{"formula": "H-terminated Si(100)-(2×1) (one H per dimer atom)", "case": "band of the C-H stretch of CH bonded to two C (2 modes per cell) at the reacting site after the step Si-H* + Ir(acac)3 → Si-Ir(acac)2* + Hacac, cell area 1.2 nm²", "xc": "r2SCAN+rVV10", "remark": "the product may have lower forms", "harmonic vibrational frequency (intensity-weighted average) [cm⁻¹]": 3178, "anharmonic vibrational frequency in the Morse approximation [cm⁻¹]": 3051, "harmonic band position after H → D exchange [cm⁻¹]": 2345}
{"formula": "monoclinic gallia", "case": "C_O–H_i complex, O site surrounded by 3 Ga atoms averaging 1.91 Å away, m_tot(q = 0) = 1 μB, m_tot(q = -1) = 0 μB", "xc": "r2SCAN", "remark": "one charge is never the lowest (negative U)", "generalised configuration coordinate offset ΔQ between the 0 and -1 charge states [amu^½ Å]": 2.14, "ΔR_max between charge states 0 and -1 [Å]": 0.13}
{"formula": "α-cristobalite SiO2(101) with 4.9 single silanols per nm²", "case": "band of the bend of CH bonded to two C and Hf (the 2nd highest in wavenumber of 6 such; one mode per cell) at the reacting site before the step O-Hf(C5H5)(NMe2)(OH)* + H2O → O-Hf(C5H5)(OH)2* + HNMe2 (earlier: HfCp(NMe2)3 binds at O-H and loses NMe2 as HNMe2, then H2O replaces the grafted group's NMe2 with OH, releasing HNMe2), 1.6 nm² cell", "xc": "PBEsol", "remark": "not checked against measurements", "IR intensity per cell with the field normal to the surface [km/mol]": 0.7}
{"formula": "fluorine adatom on the (100) surface of iridium", "xc": "RPBE//rev-vdW-DF2", "remark": "the same calculation in rev-vdW-DF2 missed its lab check on binding energies", "Gibbs free energy change on adsorption (harmonic) at 200 °C and 10 Pa [eV]": -2.35, "Gibbs free energy change on adsorption (harmonic) at 300 °C and 10 Pa [eV]": -2.14, "Gibbs free energy change on adsorption (harmonic) at 400 °C and 10 Pa [eV]": -1.93}
{"formula": "a-InGaZnO4 (cooling rate 270 K/ps)", "case": "O atom (neighbours Ga at 1.82 Å (which has 4 O), In at 2.11 Å (5 O), In at 2.12 Å (4 O); 2.46 Å from the defect) at an O vacancy with one H 3.0 Å away (charge 0; as H on metal; the missing O was bonded to 1 In, 1 Ga and 1 Zn; the metals nearest to the vacant site are Zn at 1.7 Å, In at 2.1 Å, Ga at 2.5 Å, Zn at 3.2 Å and Zn at 3.5 Å)", "xc": "HSE06 on r2SCAN geometries", "remark": "not checked against measurements; a learned potential made the glass; this form is never the stable one in HSE06", "isotropic ¹⁷O hyperfine constant a_iso [MHz]": -40.9, "smallest-magnitude principal value of the ¹⁷O hyperfine tensor [MHz]": -30.2, "¹⁷O hyperfine tensor eigenvalue of second-largest magnitude [MHz]": -30.4, "principal ¹⁷O HFCC (largest in magnitude) [MHz]": -62.1}
{"formula": "clean Rh(111)", "case": "surface Rh atom (bonded to 9 Rh, and to O of the adsorbate; 0.1 Å above the adsorbate-free surface's top heavy atom) beside reacted MoOCl4 (split into Cl2MoO (on Rh) and 2 × Cl (on Rh)), areal coverage of 1.01 per square nanometer", "xc": "PBEsol ΔSCF on r2SCAN+rVV10 geometries", "remark": "its lab check passed, but had no case like this; other products may be lower", "EB(Rh 3d5/2) (EF = 0, calibrated to one experimental line) [eV]": 307.09, "Rh 3d5/2 chemical shift referenced to the substrate's own Rh 3d5/2 line [eV]": -0.13}
{"formula": "α-PdCl2(110)", "case": "reaction Pd* + 2 Cl* + CH3CN(g) → Pd vacancy + PdCl2(CH3CN)(g) at a top Pd atom (originally bonded to 4 Cl), 1.55 nm² surface cell", "xc": "HSE06-D3(BJ)//r2SCAN+rVV10", "remark": "not checked against measurements", "overall reaction energy, normalized per atom removed [eV]": 4.25}
{"formula": "Hf0.5Zr0.5O2/SiO2 on Si(001)", "case": "O atom (bonded to 3 Zr at 2.06 to 2.35 Å; 2.5 Å from the defect's centre; 3.8 Å into the amorphous Hf0.5Zr0.5O2 from the SiO2/Hf0.5Zr0.5O2 interface nearest the channel's lower face) at an O vacancy (charge +2; 2.8 Å into the amorphous Hf0.5Zr0.5O2 from the SiO2/Hf0.5Zr0.5O2 interface nearest the channel's lower face) in a stack", "xc": "HSE06 ΔSCF", "remark": "atoms' shifts narrowly missed their lab check; one small model of the interface; atoms move off their sites; the defect has rebonded away from its first site; a final state kept from drawing electrons into an empty level", "EB(O 1s, with defect) − EB(O 1s, same atom without defect) [eV]": 0.31}
{"formula": "monoclinic hafnium dioxide", "case": "Ca_Hf–Nb_Hf complex, charge 0, spin 1/2, about C1 symmetry, nucleus: Nb with 7 O at 1.86 to 2.32 Å, part of the defect, 3.73 Å from the atom with the most spin", "xc": "r2SCAN on HSE06 geometries", "remark": "this charge is never the stable one", "atomic spin population (Voronoi partitioning) [electrons]": -0.002}
{"formula": "amorphous In-Zn-O with In:Zn = 1:1", "case": "O atom (bonded to 3 In and 1 Zn; 3.33 Å from the defect) at interstitial H (charge -1; as a hydroxyl; nearest metals In at 2.5 Å, In at 2.7 Å, In at 2.8 Å, In at 2.8 Å and In at 3.1 Å)", "xc": "LAK on r2SCAN geometries", "remark": "such values missed their lab check; a learned potential made the glass; it may ionize in a larger cell; metals trap two of the electrons, and in HSE06 such forms are almost never as stable as charge +1", "¹⁷O NMR quadrupolar coupling parameter C_Q [MHz]": -2.54}
{"formula": "O on C's site near the interface of nitrided SiO2 on the polar faces of 4H-SiC", "case": "depth 3.3 Å into 4H-SiC measured from interface 1, the (0001) Si face of 4H-SiC facing nitrided SiO2", "xc": "HISS", "remark": "one site in one model; shallow levels aren't counted", "equilibrium charge state for EF = E_VBM of 4H-SiC [e]": 2, "most stable charge state when EF lies at the CBM of 4H-SiC [e]": 0.00}
{"formula": "tetragonal (P42/nmc) Hf0.5Zr0.5O2 with Y on 6.25% of the cation sites and W on 3.12% of the cation sites", "case": "stress-free, one quasi-random Zr15Hf14Y2WO64 cell", "xc": "r2SCAN", "remark": "not checked against measurements", "shortest axis of the pseudocubic unit cell [Å]": 5.092, "bpc (apc ≤ bpc ≤ cpc) [Å]": 5.108, "largest pseudocubic lattice parameter [Å]": 5.217}
{"formula": "hydroxyl-covered (0001) face of alpha-Al2O3 bearing 15.3 bridged OH groups per square nanometre", "case": "C atom (in a molecule with no bond to the surface; bonded to 2 H, N and C; one of 2 alike) of intact adsorbed SiMe3(NEt2), areal coverage of 0.73 per square nanometer", "xc": "r2SCAN ΔSCF on r2SCAN+rVV10 geometries", "remark": "not checked against measurements", "core-level C 1s binding-energy shift (relative to C bonded to 2 H, N and C in gaseous SiMe3(NEt2)) [eV]": -1.10, "initial-state part of the C 1s shift (relative to C bonded to 2 H, N and C in gaseous SiMe3(NEt2)) [eV]": -0.21, "final-state (screening) part of the C 1s shift (relative to C bonded to 2 H, N and C in gaseous SiMe3(NEt2)) [eV]": -0.89}
{"formula": "amorphous Ga-Zn-O with Ga:Zn = 1:1", "case": "O atom (of a hydroxyl; neighbours Zn at 1.96 Å (which has 4 O), Ga at 2.11 Å (5 O), Zn at 2.27 Å (5 O); H at 0.974 Å; 0.97 Å from the defect) at interstitial H (charge -1; as a hydroxyl; nearest metals Zn at 2.4 Å, Zn at 2.5 Å, Ga at 2.6 Å, Ga at 2.8 Å and Zn at 3.0 Å)", "xc": "r2SCAN", "remark": "not checked against measurements; a learned potential made the glass; metals trap two of the electrons; includes a lasting rearrangement of the glass; without the cell's charged background, about 0.2 eV higher per unit of positive charge; with the core hole its sign may differ", "initial-state oxygen 1s core-electron binding energy minus its mean value in the film without defects [eV]": 0.04, "defect-induced initial-state shift in the O 1s binding energy of the same atom [eV]": 0.12}
{"formula": "indium interstitial in amorphous Ga2O3", "case": "EF = Eg/2 above the VBM", "xc": "r2SCAN+rVV10 on r2SCAN geometries", "remark": "not checked against measurements; a learned potential made the glass", "q of the most stable charge state [e]": 3}
{"formula": "aqueous conversion of [Pd(C3H3O4)(H2O)3]⁺ (square planar, singlet, ligand bound by 1 carboxyl O, protonated at carboxyl O) to [Pd(C3H3O4)(H2O)2]⁺ (square planar, singlet, ligand bound by 2 carboxyl O, protonated at carboxyl O)", "case": "balanced by liquid water; ligand, in any protonation state: malonate", "xc": "r2SCAN-D4/SMD//B3LYP-D4 with no outer waters", "remark": "not checked against measurements", "standard Gibbs energy change (ΔG°, 25 °C) [kJ mol⁻¹]": 8.4}